DFT results

We ran r2SCAN meta-GGA on Ca6Ga2NF (Fm-3m) and found that its 2p-projected electron count per F site in the occupied bands is 5.8 and its fluorine 2p band centre (filled states only, Fermi level at zero) is -8.40 eV. When C15H10Br2ClHgN3O (P-1) is calculated with r2SCAN+rVV10, the 3p-projected electron count per Cl site in the occupied bands is 5.1 and the centre of gravity of the occupied Cl 3p states with respect to the top of the valence band is -3.54 eV. When Sr2VCl6 (P21/c) is calculated with r2SCAN+U+rVV10, the 3d-projected electron count per V site in the occupied bands is 3.7, the centre of gravity of the occupied V 3d states with respect to the top of the valence band is -1.01 eV, the 3p-projected electron count per Cl site in the occupied bands is 5.7 and the centre of gravity of the occupied Cl 3p states with respect to the top of the valence band is -3.65 eV. When K4Ce3VO8 (R-3m) is calculated with r2SCAN+U, the 3d-projected electron count per V site in the occupied bands is 3.4, the vanadium 3d band centre (filled states only, Fermi level at zero) is -1.23 eV, the 2p-projected electron count per O site in the occupied bands is 4.9 and the oxygen 2p band centre (filled states only, Fermi level at zero) is -3.78 eV.